Crystal	System	Functional	Remark	Longitudinal wave velocity along the c axis at constant electric displacement [km s⁻¹]
wz-AlN:Zn,Hf with 8.33% Zn and 8.33% Hf as percentages of all cation sites	(0001) film at 0% biaxial strain, one quasi-random Al40Zn4Hf4N48 cell	LDA	not checked against measurements	8.85
wz-AlN:In,La with 4.17% In and 4.17% La as percentages of all cation sites	stress-free, one quasi-random Al44In2La2N48 cell	r2SCAN	-	10.04
wz-AlN:Zn,Zr with 16.7% Zn and 16.7% Zr as percentages of all cation sites	(0001) film at -2% biaxial strain, one quasi-random Al32Zn8Zr8N48 cell	PBEsol	not checked against measurements	8.52
wurtzite GaN with Li on 4.17% of the cation sites and Zr on 8.33% of the cation sites	stress-free, one quasi-random Ga42Zr4Li2N48 cell	LDA	not checked against measurements	7.52